Simulation summary

Task: estimate the r2SCAN meta-GGA result for Ca2SnSbN (space group P4/mmm, tetragonal).
Answer: hyperbolic bandwidth 0.00 eV and interband ε2 averaged over 800–2500 nm 29

Q: What does r2SCAN meta-GGA give for PtCuSi (space group Pnma, orthorhombic)?
A: The hyperbolic bandwidth is 0.00 eV and the interband ε2 averaged over 800–2500 nm is 32.

Task: estimate the r2SCAN meta-GGA result for HfZrIr2Sb2 (space group Pm, monoclinic).
Answer: bulk-to-shear modulus ratio 2.14, longitudinal sound velocity vL 4.77 km s⁻¹, shear wave velocity 2.56 km s⁻¹, vm 2.86 km s⁻¹, Debye temperature θD 308 K and κ_min 0.72 W/m·K

Task: estimate the r2SCAN meta-GGA result for Gd3SbO3 (space group C2/m, monoclinic).
Answer: 46 component of the elastic stiffness tensor in Voigt notation 2.1 GPa

Task: estimate the r²SCAN+rVV10 result for Rb2MnZr2Se6 (space group C2/m).
Answer: Weiss constant θ -18 K

Task: estimate the r2SCAN meta-GGA result for SbO2F (space group Pnna, orthorhombic).
Answer: electric field gradient Vzz at Sb -24.5 ×10²¹ V/m², EFG asymmetry (Sb) 0.49, modulus of the antimony nuclear quadrupole coupling e²Qq/h 322 MHz, highest nuclear quadrupole resonance frequency of antimony 92.5 MHz, electric field gradient Vzz at O 11.6 ×10²¹ V/m² and EFG asymmetry (O) 0.86

Q: What does r2SCAN meta-GGA give for Hf3Au5 (space group P4/mmm, tetragonal)?
A: The net magnetic moment μ is 0.04 μB/atom.

Task: estimate the r2SCAN meta-GGA result for La3Pt2Zn2Ge4 (space group Immm).
Answer: reflectance dip wavelength 680 nm and reflectance at the dip minimum 44 %

Q: What does r²SCAN+rVV10 shifted to the HSE06 gap give for lithium tartrate (space group P21/c, monoclinic)?
A: The static refractive index n(0) is 1.59, the clamped-ion dielectric permittivity ε(∞) is 2.52, the index of refraction n for 589 nm light is 1.60, the birefringence in the long-wavelength limit is 0.199, the double refraction for 589 nm light is 0.210 and the Abbe no. is 61.

Q: What does r2SCAN meta-GGA give for LaFeIn (space group C2/m, monoclinic)?
A: The net magnetic moment μ is 0.00 μB/atom.

Task: estimate the r2SCAN meta-GGA result for Ca2Au3Ga5 (space group Ibam, orthorhombic).
Answer: ε2 at 0.5 eV excluding the intraband (Drude) term 107, ε2 at 0.75 eV excluding the intraband (Drude) term 49, ε2 at 1 eV excluding the intraband (Drude) term 31, ε2 at 1.25 eV excluding the intraband (Drude) term 22, ε2 at 1.5 eV excluding the intraband (Drude) term 19 and ε2 at 2 eV excluding the intraband (Drude) term 15

Q: What does r2SCAN meta-GGA give for LaRh3Bi2 (space group P21/m, monoclinic)?
A: The Fermi-level DOS including spin-orbit effects is 0.59 per eV per atom.